formula; symmetry; functional; energy of mixing from In5As3Sb2 and Al5As3Sb2 in the Cm structure [meV/atom]
AlIn4As3Sb2; Cm; PBEsol+D3(BJ); 3.621